At the DD-PBE0 on r2SCAN geometries level, Ag interstitial in a-As2Se3 (charge state +1, E_F at midgap, averaged over the lowest-energy site of each cell) (remark: not checked against measurements; a learned potential made the glass; the guest binds to a flaw of the glass in some cells) shows a solution energy referenced to the isolated Ag atom of -2.45 eV.
At the rev-vdW-DF2 level, CO2* dissociation to CO* + O* on O/Mo(110) with an initial coverage of 10.7 O atoms/nm² (slab cell with a surface area of 1.12 nm²) (remark: the layer has a lower arrangement that the search missed) shows a d_TS(C-O), breaking bond of 1.56 Å, a ν_imag of the transition state (magnitude, slab frozen) of 351 cm⁻¹, a net Bader charge of the adsorbate at the transition state of -1.05 e and a ZPVE correction to the forward barrier height of -0.03 eV.
According to r2SCAN, the Σ17 (530)[001] symmetric tilt grain boundary in bcc W (remark: this method missed its lab check) has a GBE of 2.791 J/m² and an excess volume per area, ΔV/A of 0.29 Å.
At the PBEsol + Landauer transport level, Co at the Σ11 (113) symmetric tilt boundary about [1-10] in fcc Cu (on Cu sites, solute coverage 3.14 atoms/nm²) (remark: the same calculation in r2SCAN missed its lab check on pure metals' clean boundaries; the solute hardly binds there; the solute's site lies off the boundary plane; the functionals differ widely on the added resistance; what a magnetic solute adds depends strongly on the functional; may not be converged) shows a spin-up resistance-area product of 0.199 fΩ m² and a specific resistance for spin-down electrons of 1.40 fΩ m².
According to PBE0-D3(BJ), the gas-phase reaction ScCp2(OiPr) → ScCp2 + OiPr (remark: not checked against measurements) has a bond dissociation enthalpy (BDE) at 298 K of 425.2 kJ mol⁻¹ and an entropy of reaction at 298 K and 1 bar of 197 J/(mol K).
According to transition-state theory on RPBE//r2SCAN+rVV10, the reaction O-H* + WF6 → O-WF5* + HF (first ligand exchange) on germanium (100)-(2×1) surface passivated with one OH and one H per dimer, OH groups in a line on one side of the dimer row (in-plane supercell area 1.28 nm²) (remark: r2SCAN+rVV10 missed its lab check on barriers) has a common logarithm of the barrier-crossing frequency per free site, in s⁻¹, from the gas at 1 Torr and 100 °C of -13.4, a common logarithm of the barrier-crossing frequency per free site, in s⁻¹, from the gas at 1 Torr and 200 °C of -10.4, a common logarithm of the barrier-crossing frequency per free site, in s⁻¹, from the gas at 1 Torr and 300 °C of -8.5 and a common logarithm of the barrier-crossing frequency per free site, in s⁻¹, from the gas at 1 Torr and 400 °C of -7.1.
At the HSE06 level, a Sb_Al center in ordered Ga0.125Al0.875N in Cm, No. 8 (ordered alloy, Wyckoff position 4b, coordinated by 4 N at an average distance of 1.89 Å) (remark: a charge may not be stable) shows a 0–0 transition energy for hole capture starting from charge state +1 of 3.12 eV, a relaxation energy E_rel (hole capture, initial charge +1) of 1.12 eV, an average phonon energy for hole capture in charge state +1 of 73 meV, a lower limit of the Huang-Rhys parameter for hole capture at q = +1 of 15.4, a classical activation energy for non-radiative capture of a hole by the defect with charge +1 of 0.89 eV and a peak emission energy E_em for hole capture at charge +1 (if radiative) of 2.00 eV.
At the a collision-limit estimate on ωB97M(2)//PBE0-D3(BJ) level, the gas-phase reaction LaCp3(PMe3) → LaCp3 + PMe3 (remark: not checked against measurements) shows a log10 of the upper limit to the high-pressure-limit rate constant (s⁻¹) at 200 °C of 8.8, a log10 of the upper limit to the high-pressure-limit rate constant (s⁻¹) at 300 °C of 10.5 and a log10 of the upper limit to the high-pressure-limit rate constant (s⁻¹) at 400 °C of 11.8.
At the ωB97M-V with measured sublimation enthalpies and rev-vdW-DF2's formation energy of the solid level, the reaction Cu(P(CH3)3)(acac)(g) + 3/2 [AlI3]2(g) + 7/2 H2(g) → CuAl2(s) + Al(acac)I2(g) + P(CH3)3(g) + 7 HI(g) (acac: acetylacetonate) (remark: this method missed its lab check) shows a ΔH_r at 298 K of 5.07 eV.
According to optB88-vdW//rev-vdW-DF2, the elementary step cyclo[CCH(O)CH2CH2CCHCH2CH2]* + O* -> cyclo[CCH(O)CH2CH2CCHCH2CH]* + OH* on the Ru(0001) surface (remark: the same calculation in rev-vdW-DF2 missed its lab check) has an E_act vs. separately adsorbed reactants of 1.39 eV.
At the r2SCAN level, a P_O center in polar orthorhombic ZrO2 (Wyckoff 4a site, coordinated by 3 Zr and 1 O, mean neighbour distance 2.23 Å) shows a closest phosphorus–oxygen distance, charge state +5 of 1.58 Å, a P displacement from the ideal lattice site, charge state +5 of 1.23 Å, a closest phosphorus–oxygen distance, charge state +3 of 1.64 Å, a P displacement from the ideal lattice site, charge state +3 of 1.16 Å, a closest phosphorus–oxygen distance, charge state +1 of 1.74 Å and a P displacement from the ideal lattice site, charge state +1 of 0.76 Å.
At the transition-state theory on r2SCAN+rVV10 level, the reaction Si-O + HF → Si-F + H-O of one molecule with one Si-O bond in glassy SiO2 of low density (representative scissile bond of 1.62 Å, attacked Si center 4-fold coordinated by O, departing O 2-fold by Si with a bond angle of 129°) (remark: not checked against measurements; the glass is a bond-switching model; no tunnelling or back reaction) shows a log₁₀(k_0/s⁻¹) at 900 °C, with the zero-point term absorbed into the prefactor k_0 of 11.7.